Calculated properties

Calculations on an O atom (bonded to 2 Ga and 1 Zn at 1.81 to 2.04 Å) in a-InGaZnO$_4$ (low density, 4.75 g/cc) (undefected host, quenched structure no. 4) with LAK on r2SCAN geometries (remark: such values missed their lab check; a learned potential made the glass; the sign means little, as η is near 1) yield a C_Q (e²qQ/h) of ¹⁷O of -3.15 MHz.